Computed values

Task: estimate the B3LYP-D4/C-PCM with 12 explicit outer waters result for [Co(C3H4N2)3(H2O)3]2+ in water (octahedral, quartet, ligand bound by 3 ring N, protonated at ring N ×3; ligand, in any protonation state: imidazole).
Answer: average Co–N bond distance to the ligand ring 2.109 Å, average Co–OH₂ bond length 2.203 Å, total number of HBs donated to the outer solvating waters 7 and count of accepted hydrogen bonds from outer-sphere water 1